compound & system & functional & remark & result \\
\hline
GaN (P63mc) with Sn on 6.25% of the N sites (2.7×10²¹ cm⁻³) & periodic array of neutral dopants, at the undoped r2SCAN lattice, no spin-orbit coupling & LAK on r2SCAN geometries & not checked against measurements & computed mean energy of the third-lowest majority-spin in-gap impurity band relative to the VBM 2.28 eV; computed bottom of the third-lowest majority-spin impurity band in the gap (above the valence band edge) 1.48 eV; computed top of the third-lowest majority-spin impurity band in the gap (above the valence band edge) 2.92 eV; filling of the third-lowest majority-spin impurity band in the gap 81 %; share on Sn of the third-lowest majority-spin impurity band in the gap 37 %; share on Sn's neighbors of the third-lowest majority-spin impurity band in the gap 27 % \\
AlN (space group P63mc) doped with 3.0×10²¹ cm⁻³ Te (6.25% of the N sublattice) & periodically repeated neutral dopants, lattice constants fixed at the undoped r2SCAN values, no SOC & HSE06 on r2SCAN geometries & not checked against measurements; the structure may be peculiar to so small a cell & computed mean energy of the third-lowest majority-spin in-gap impurity band relative to the VBM 2.34 eV; computed bottom of the third-lowest majority-spin impurity band in the gap (above the valence band edge) 1.81 eV; computed top of the third-lowest majority-spin impurity band in the gap (above the valence band edge) 2.59 eV; filling of the third-lowest majority-spin impurity band in the gap 100 %; share on Te of the third-lowest majority-spin impurity band in the gap 2.0 %; share on Te's neighbors of the third-lowest majority-spin impurity band in the gap 37 % \\
β-Ga2O3 (C2/m) with V on 4.17% of the Ga sites (1.6×10²¹ cm⁻³) & periodic array of neutral dopants, site beside 6 O, at the undoped r2SCAN lattice, site symmetry m, no spin-orbit coupling & TASK on r2SCAN geometries & not checked against measurements & computed mean energy of the third-lowest majority-spin in-gap impurity band relative to the VBM 3.51 eV; computed bottom of the third-lowest majority-spin impurity band in the gap (above the valence band edge) 3.49 eV; computed top of the third-lowest majority-spin impurity band in the gap (above the valence band edge) 3.52 eV; filling of the third-lowest majority-spin impurity band in the gap 0.0 %; share on V of the third-lowest majority-spin impurity band in the gap 89 %; share on V's neighbors of the third-lowest majority-spin impurity band in the gap 8 % \\